{"compound": "amorphous gallium-zinc oxide (1:5 Ga:Zn)", "system": "O atom (bonded to 4 Zn; 2.39 Å from the defect) at an O vacancy holding two H (charge 0; as two H on metals; the missing O was bonded to 1 Ga and 3 Zn; nearest metals Ga at 1.6 Å, Zn at 2.1 Å, Zn at 2.2 Å, Zn at 3.0 Å and Zn at 3.5 Å)", "method": "DFT (r2SCAN)", "remark": "not checked against measurements; a learned potential made the glass; includes a lasting rearrangement of the glass; with the core hole its sign may differ", "initial-state oxygen 1s core-electron binding energy minus its mean value in the film without defects [eV]": -0.28, "initial-state chemical shift of the O 1s XPS binding energy from the same atom's defect-free value [eV]": 0.07}
{"compound": "amorphous indium-gallium oxide (2:1 In:Ga)", "system": "O atom (bonded to 3 Ga; 2.38 Å from the defect) at interstitial H (charge -1; as H on metal; nearest metals Ga at 1.8 Å, In at 1.9 Å, Ga at 2.5 Å, Ga at 2.9 Å and Ga at 3.1 Å)", "method": "DFT (r2SCAN)", "remark": "not checked against measurements; a learned potential made the glass; usually not the lowest form at this charge; without the cell's charged background, about 0.2 eV higher per unit of positive charge; with the core hole its sign may differ", "initial-state oxygen 1s core-electron binding energy minus its mean value in the film without defects [eV]": 0.56, "initial-state chemical shift of the O 1s XPS binding energy from the same atom's defect-free value [eV]": -0.11}
{"compound": "amorphous indium-gallium oxide (1:1 In:Ga)", "system": "O atom (neighbours Ga at 1.81 Å (which has 4 O), In at 2.07 Å (6 O), In at 2.17 Å (5 O)), defect-free quenched configuration #5", "method": "DFT (r2SCAN)", "remark": "not checked against measurements; a learned potential made the glass", "initial-state oxygen 1s core-electron binding energy minus its mean value in the film without defects [eV]": -0.41}
{"compound": "amorphous multicomponent oxide with In, Ga and Zn cations in a mole ratio of 3:1:2", "system": "O atom (bonded to 4 In; 3.25 Å from the defect) at interstitial H (charge -1; as H on metal; nearest metals Zn at 1.7 Å, In at 1.8 Å, In at 2.8 Å, In at 2.8 Å and Ga at 3.4 Å)", "method": "DFT (r2SCAN)", "remark": "not checked against measurements; a learned potential made the glass; usually not the lowest form at this charge; without the cell's charged background, about 0.2 eV higher per unit of positive charge; with the core hole its sign may differ", "initial-state oxygen 1s core-electron binding energy minus its mean value in the film without defects [eV]": 0.28, "initial-state chemical shift of the O 1s XPS binding energy from the same atom's defect-free value [eV]": 0.15}
{"compound": "amorphous indium-gallium oxide (1:2 In:Ga)", "system": "O atom (bonded to 2 In and 1 Ga; 3.33 Å from the defect) at an O vacancy (charge +2; the missing O was bonded to 1 In and 2 Ga; nearest metals In at 2.4 Å, Ga at 2.5 Å, Ga at 2.6 Å, Ga at 2.8 Å and Ga at 3.2 Å)", "method": "DFT (r2SCAN)", "remark": "not checked against measurements; a learned potential made the glass; includes a lasting rearrangement of the glass; without the cell's charged background, about 0.2 eV higher per unit of positive charge; with the core hole its sign may differ", "initial-state oxygen 1s core-electron binding energy minus its mean value in the film without defects [eV]": -0.33, "initial-state chemical shift of the O 1s XPS binding energy from the same atom's defect-free value [eV]": 0.15}
{"compound": "amorphous multicomponent oxide with In, Ga and Zn cations in a mole ratio of 1:2:1", "system": "O atom (bonded to 1 In, 1 Ga and 2 Zn; 2.78 Å from the defect) at an O vacancy with one H 2.4 Å away (charge -1; as H on metal; the missing O was bonded to 3 Ga; the metals nearest to the vacant site are Ga at 1.4 Å, Zn at 2.0 Å, Ga at 2.3 Å, Zn at 3.0 Å and Ga at 3.2 Å)", "method": "DFT (r2SCAN)", "remark": "not checked against measurements; a learned potential made the glass; metals trap two of the electrons, and in HSE06 such forms are almost never as stable as charge +1; without the cell's charged background, about 0.2 eV higher per unit of positive charge; with the core hole its sign may differ", "initial-state oxygen 1s core-electron binding energy minus its mean value in the film without defects [eV]": 0.29, "initial-state chemical shift of the O 1s XPS binding energy from the same atom's defect-free value [eV]": 0.17}
{"compound": "amorphous indium-zinc oxide (1:3 In:Zn)", "system": "O atom (bonded to 1 In and 2 Zn; to 1 In and 3 Zn without the defect; 3.01 Å from the defect) at an O vacancy holding one H (charge +1; as H on metal; the missing O was bonded to 1 In and 3 Zn; nearest metals In at 1.8 Å, Zn at 2.1 Å, Zn at 2.2 Å, Zn at 2.2 Å and In at 3.3 Å)", "method": "DFT (r2SCAN)", "remark": "not checked against measurements; a learned potential made the glass; without the cell's charged background, about 0.2 eV higher per unit of positive charge; with the core hole its sign may differ", "initial-state oxygen 1s core-electron binding energy minus its mean value in the film without defects [eV]": 0.04, "initial-state chemical shift of the O 1s XPS binding energy from the same atom's defect-free value [eV]": 0.11}
{"compound": "amorphous multicomponent oxide with In, Ga and Zn cations in a mole ratio of 1:3:6", "system": "O atom (bonded to 4 Zn; 3.16 Å from the defect) at an O vacancy holding one H (charge -1; as H on metal; the missing O was bonded to 1 Ga and 2 Zn; nearest metals Ga at 1.8 Å, Zn at 1.9 Å, Zn at 2.5 Å, Ga at 2.9 Å and Zn at 3.4 Å)", "method": "DFT (r2SCAN)", "remark": "not checked against measurements; a learned potential made the glass; it may ionize in a larger cell; metals trap two of the electrons, and in HSE06 such forms are almost never as stable as charge +1; without the cell's charged background, about 0.2 eV higher per unit of positive charge; with the core hole its sign may differ", "initial-state oxygen 1s core-electron binding energy minus its mean value in the film without defects [eV]": 0.20, "initial-state chemical shift of the O 1s XPS binding energy from the same atom's defect-free value [eV]": 0.13}
{"compound": "amorphous-phase In2O3", "system": "O atom (bonded to 4 In; 3.84 Å from the defect) at an O vacancy holding one H (charge -1; as H on metal; the missing O was bonded to 3 In; nearest metals In at 1.7 Å, In at 1.9 Å, In at 2.2 Å, In at 3.3 Å and In at 3.7 Å)", "method": "DFT (r2SCAN)", "remark": "not checked against measurements; a learned potential made the glass; the structure isn't a minimum in HSE06; it may ionize in a larger cell; metals trap two of the electrons, and in HSE06 such forms are almost never as stable as charge +1; without the cell's charged background, about 0.2 eV higher per unit of positive charge; with the core hole its sign may differ", "initial-state oxygen 1s core-electron binding energy minus its mean value in the film without defects [eV]": -0.12, "initial-state chemical shift of the O 1s XPS binding energy from the same atom's defect-free value [eV]": -0.01}
{"compound": "amorphous In-Ga oxide (In:Ga = 1:5)", "system": "O atom (bonded to 3 Ga; 2.98 Å from the defect) at an O vacancy holding one H (charge +1; as H on metal; the missing O was bonded to 3 Ga; nearest metals Ga at 2.0 Å, Ga at 2.1 Å, Ga at 2.2 Å, In at 3.5 Å and In at 3.7 Å)", "method": "DFT (r2SCAN)", "remark": "not checked against measurements; a learned potential made the glass; without the cell's charged background, about 0.2 eV higher per unit of positive charge; with the core hole its sign may differ", "initial-state oxygen 1s core-electron binding energy minus its mean value in the film without defects [eV]": 0.12, "initial-state chemical shift of the O 1s XPS binding energy from the same atom's defect-free value [eV]": -0.03}
{"compound": "amorphous multicomponent oxide with In, Ga and Zn cations in a mole ratio of 10:1:1", "system": "O atom (bonded to 4 In; 2.82 Å from the defect) at an O vacancy (charge +2; the missing O was bonded to 4 In; nearest metals In at 2.3 Å, In at 2.5 Å, In at 2.5 Å, In at 3.1 Å and In at 3.6 Å)", "method": "DFT (r2SCAN)", "remark": "not checked against measurements; a learned potential made the glass; without the cell's charged background, about 0.2 eV higher per unit of positive charge; with the core hole its sign may differ", "initial-state oxygen 1s core-electron binding energy minus its mean value in the film without defects [eV]": -0.02, "initial-state chemical shift of the O 1s XPS binding energy from the same atom's defect-free value [eV]": 0.18}
{"compound": "amorphous indium-gallium oxide (3:1 In:Ga)", "system": "O atom (bonded to 2 In and 1 Ga; 3.63 Å from the defect) at an O vacancy holding one H (charge +1; as H on metal; the missing O was bonded to 4 In; nearest metals In at 2.0 Å, In at 2.2 Å, In at 2.4 Å, In at 2.6 Å and In at 3.3 Å)", "method": "DFT (r2SCAN)", "remark": "not checked against measurements; a learned potential made the glass; without the cell's charged background, about 0.2 eV higher per unit of positive charge; with the core hole its sign may differ", "initial-state oxygen 1s core-electron binding energy minus its mean value in the film without defects [eV]": 0.01, "initial-state chemical shift of the O 1s XPS binding energy from the same atom's defect-free value [eV]": 0.01}
{"compound": "amorphous multicomponent oxide with In, Ga and Zn cations in a mole ratio of 2:1:1", "system": "O atom (bonded to 1 In and 2 Ga; 3.71 Å from the defect) at an O vacancy holding two H (charge 0; as two H on metals; the missing O was bonded to 1 In, 2 Ga and 1 Zn; nearest metals Ga at 1.7 Å, Zn at 1.8 Å, In at 2.2 Å, Ga at 3.1 Å and In at 3.7 Å)", "method": "DFT (r2SCAN)", "remark": "not checked against measurements; a learned potential made the glass; with the core hole its sign may differ", "initial-state oxygen 1s core-electron binding energy minus its mean value in the film without defects [eV]": -0.12, "initial-state chemical shift of the O 1s XPS binding energy from the same atom's defect-free value [eV]": 0.21}
{"compound": "amorphous In-Zn oxide (In:Zn = 1:2)", "system": "O atom (bonded to 2 In and 2 Zn; 3.00 Å from the defect) at interstitial H (charge -1; as H on metal; nearest metals Zn at 1.8 Å, In at 2.0 Å, Zn at 2.8 Å, Zn at 3.0 Å and In at 3.0 Å)", "method": "DFT (r2SCAN)", "remark": "not checked against measurements; a learned potential made the glass; usually not the lowest form at this charge; without the cell's charged background, about 0.2 eV higher per unit of positive charge; with the core hole its sign may differ", "initial-state oxygen 1s core-electron binding energy minus its mean value in the film without defects [eV]": -0.26, "initial-state chemical shift of the O 1s XPS binding energy from the same atom's defect-free value [eV]": -0.23}
{"compound": "amorphous gallium-zinc oxide (2:1 Ga:Zn)", "system": "O atom (bonded to 1 Ga and 2 Zn; to 1 Ga and 3 Zn without the defect; 2.80 Å from the defect) at an O vacancy holding one H (charge -1; as H on metal; the missing O was bonded to 2 Ga and 1 Zn; nearest metals Zn at 1.8 Å, Ga at 1.8 Å, Ga at 2.4 Å, Ga at 3.0 Å and Ga at 3.2 Å)", "method": "DFT (r2SCAN)", "remark": "not checked against measurements; a learned potential made the glass; it may ionize in a larger cell; metals trap two of the electrons; without the cell's charged background, about 0.2 eV higher per unit of positive charge; with the core hole its sign may differ", "initial-state oxygen 1s core-electron binding energy minus its mean value in the film without defects [eV]": -0.29, "initial-state chemical shift of the O 1s XPS binding energy from the same atom's defect-free value [eV]": -0.17}
{"compound": "amorphous indium-zinc oxide (1:1 In:Zn)", "system": "O atom (bonded to 2 In and 1 Zn; 3.61 Å from the defect) at interstitial H (charge +1; as a hydroxyl; nearest metals In at 2.4 Å, Zn at 2.4 Å, In at 2.7 Å, Zn at 2.7 Å and In at 2.7 Å)", "method": "DFT (r2SCAN)", "remark": "not checked against measurements; a learned potential made the glass; without the cell's charged background, about 0.2 eV higher per unit of positive charge; with the core hole its sign may differ", "initial-state oxygen 1s core-electron binding energy minus its mean value in the film without defects [eV]": 0.05, "initial-state chemical shift of the O 1s XPS binding energy from the same atom's defect-free value [eV]": 0.10}
{"compound": "amorphous indium-zinc oxide (5:1 In:Zn)", "system": "O atom (neighbours Zn at 1.95 Å (which has 3 O), In at 2.08 Å (5 O), In at 2.11 Å (6 O), In at 2.34 Å (6 O); 2.98 Å from the defect) at interstitial H (charge -1; as H on metal; nearest metals Zn at 1.7 Å, In at 2.2 Å, In at 2.4 Å, Zn at 3.1 Å and In at 3.1 Å)", "method": "DFT (r2SCAN)", "remark": "not checked against measurements; a learned potential made the glass; usually not the lowest form at this charge; includes a lasting rearrangement of the glass; without the cell's charged background, about 0.2 eV higher per unit of positive charge; with the core hole its sign may differ", "initial-state oxygen 1s core-electron binding energy minus its mean value in the film without defects [eV]": 0.35, "initial-state chemical shift of the O 1s XPS binding energy from the same atom's defect-free value [eV]": 0.34}
{"compound": "amorphous multicomponent oxide with In, Ga and Zn cations in a mole ratio of 2:3:1", "system": "O atom (bonded to 2 Ga and 1 Zn; 3.51 Å from the defect) at an O vacancy (charge +2; the missing O was bonded to 2 Ga and 1 Zn; nearest metals Ga at 2.0 Å, Zn at 2.1 Å, Zn at 2.7 Å, Ga at 3.2 Å and Ga at 3.2 Å)", "method": "DFT (r2SCAN)", "remark": "not checked against measurements; a learned potential made the glass; includes a lasting rearrangement of the glass; without the cell's charged background, about 0.2 eV higher per unit of positive charge; with the core hole its sign may differ", "initial-state oxygen 1s core-electron binding energy minus its mean value in the film without defects [eV]": 0.60, "initial-state chemical shift of the O 1s XPS binding energy from the same atom's defect-free value [eV]": 0.78}
{"compound": "amorphous indium-zinc oxide (2:1 In:Zn)", "system": "O atom (bonded to 3 In and 1 Zn; 3.54 Å from the defect) at an O vacancy (charge +2; the missing O was bonded to 3 In; nearest metals In at 2.0 Å, In at 2.0 Å, In at 2.2 Å, In at 3.4 Å and In at 3.4 Å)", "method": "DFT (r2SCAN)", "remark": "not checked against measurements; a learned potential made the glass; without the cell's charged background, about 0.2 eV higher per unit of positive charge; with the core hole its sign may differ", "initial-state oxygen 1s core-electron binding energy minus its mean value in the film without defects [eV]": -0.35, "initial-state chemical shift of the O 1s XPS binding energy from the same atom's defect-free value [eV]": -0.38}
{"compound": "amorphous multicomponent oxide with In, Ga and Zn cations in a mole ratio of 1:4:1", "system": "O atom (neighbours Ga at 1.85 Å (which has 4 O), Ga at 1.98 Å (5 O), In at 2.20 Å (6 O), Zn at 2.24 Å (5 O)), defect-free quenched configuration #3", "method": "DFT (r2SCAN)", "remark": "not checked against measurements; a learned potential made the glass", "initial-state oxygen 1s core-electron binding energy minus its mean value in the film without defects [eV]": 0.56}
{"compound": "amorphous Ga2O3", "system": "O atom (bonded to 3 Ga; 3.12 Å from the defect) (the higher in shift of 2 such) at an O vacancy (charge +2; the missing O was bonded to 3 Ga; nearest metals Ga at 1.7 Å, Ga at 2.0 Å, Ga at 2.8 Å, Ga at 3.3 Å and Ga at 3.3 Å)", "method": "DFT (r2SCAN)", "remark": "not checked against measurements; a learned potential made the glass; includes a lasting rearrangement of the glass; without the cell's charged background, about 0.2 eV higher per unit of positive charge; with the core hole its sign may differ", "initial-state oxygen 1s core-electron binding energy minus its mean value in the film without defects [eV]": 0.34, "initial-state chemical shift of the O 1s XPS binding energy from the same atom's defect-free value [eV]": 0.16}
{"compound": "amorphous multicomponent oxide with In, Ga and Zn cations in a mole ratio of 1:1:2", "system": "O atom (bonded to 1 Ga and 3 Zn; 3.42 Å from the defect) at an O vacancy (charge +2; the missing O was bonded to 4 Zn; nearest metals Zn at 2.2 Å, Zn at 2.5 Å, Zn at 2.6 Å, Ga at 3.3 Å and Ga at 3.6 Å)", "method": "DFT (r2SCAN)", "remark": "not checked against measurements; a learned potential made the glass; without the cell's charged background, about 0.2 eV higher per unit of positive charge; with the core hole its sign may differ", "initial-state oxygen 1s core-electron binding energy minus its mean value in the film without defects [eV]": 0.30, "initial-state chemical shift of the O 1s XPS binding energy from the same atom's defect-free value [eV]": 0.12}
{"compound": "amorphous gallium-zinc oxide (1:1 Ga:Zn)", "system": "O atom (bonded to 2 Ga and 1 Zn; 2.68 Å from the defect) at interstitial H (charge -1; as H on metal; nearest metals Ga at 1.6 Å, Zn at 2.1 Å, Ga at 2.9 Å, Zn at 3.0 Å and Zn at 3.3 Å)", "method": "DFT (r2SCAN)", "remark": "not checked against measurements; a learned potential made the glass; usually not the lowest form at this charge; without the cell's charged background, about 0.2 eV higher per unit of positive charge; with the core hole its sign may differ", "initial-state oxygen 1s core-electron binding energy minus its mean value in the film without defects [eV]": -0.02, "initial-state chemical shift of the O 1s XPS binding energy from the same atom's defect-free value [eV]": -0.28}
{"compound": "amorphous indium-zinc oxide (1:5 In:Zn)", "system": "O atom (bonded to 2 In and 2 Zn; 2.83 Å from the defect) at interstitial H (charge -1; as H on metal; nearest metals Zn at 1.6 Å, Zn at 1.7 Å, Zn at 2.4 Å, Zn at 2.5 Å and In at 3.1 Å)", "method": "DFT (r2SCAN)", "remark": "not checked against measurements; a learned potential made the glass; usually not the lowest form at this charge; without the cell's charged background, about 0.2 eV higher per unit of positive charge; with the core hole its sign may differ", "initial-state oxygen 1s core-electron binding energy minus its mean value in the film without defects [eV]": 0.16, "initial-state chemical shift of the O 1s XPS binding energy from the same atom's defect-free value [eV]": 0.02}